- Li2HfZn2In (space group I4/mmm, #139): optB86b-vdW (remark: doubtful: it includes the strain energy of another functional's geometry) energy of mixing from Li2HfZn3 and Li2HfIn3 in the P4/mmm structure 4.770 meV/atom